{"compound": "LaSb2", "space_group": "Cmcm, No. 63", "method": "r2SCAN", "computed energy gap [eV]": 0.00, "measured": "LaSb2 (Cmce): band gap 0 eV (a metal, no gap)"}
{"compound": "LaCuGeTe3", "space_group": "Cmcm, No. 63", "method": "HSE06", "computed energy gap [eV]": 0.88}
{"compound": "K3AgBr4", "space_group": "R3m, No. 160", "method": "HSE06", "computed energy gap [eV]": 4.09}
{"compound": "Ca7Hg5O6Br12", "space_group": "Pm, No. 6", "method": "an optimally tuned hybrid with spin-orbit coupling", "computed energy gap [eV]": 5.19}
{"compound": "YC2H", "space_group": "Cmcm", "method": "r2SCAN", "computed energy gap [eV]": 0.00}
{"compound": "Cs4CaF6", "space_group": "R-3c, No. 167", "method": "HSE06", "computed energy gap [eV]": 7.49}
{"compound": "TiCu5", "space_group": "F-43m", "method": "r2SCAN", "computed energy gap [eV]": 0.00}
{"compound": "Sb3AsO6", "space_group": "P1", "method": "HSE06", "computed energy gap [eV]": 4.20}
{"compound": "LiSc(CN2)2", "space_group": "P2/m, No. 10", "method": "r²SCAN+rVV10", "computed energy gap [eV]": 2.17}
{"compound": "CsScCl3", "space_group": "P63/mmc", "method": "PBE", "computed energy gap [eV]": 0.00}
{"compound": "BaPdCd", "space_group": "P63/mmc", "method": "r2SCAN", "computed energy gap [eV]": 0.00}
{"compound": "Cs2CN2HCl", "space_group": "Pnma, No. 62", "method": "HSE06", "computed energy gap [eV]": 5.13}
{"compound": "AgGeBSe4", "space_group": "Pc, No. 7", "method": "r²SCAN+rVV10", "computed energy gap [eV]": 1.55}
{"compound": "SrCa3N2Br2", "space_group": "Pm", "method": "HSE06", "computed energy gap [eV]": 3.31}
{"compound": "K4GeSe4", "space_group": "Pnma, No. 62", "method": "r²SCAN+rVV10", "computed energy gap [eV]": 2.31, "measured": "K4GeSe4 (cubic): band gap 2.46 eV"}
{"compound": "Zr2(CN2)N2", "space_group": "P-3m1, No. 164", "method": "HSE06", "computed energy gap [eV]": 3.04}